## monoclinic La6As3TeS2 (C2/m)
r2SCAN+rVV10 results
calculated electronic band gap: 0.00 eV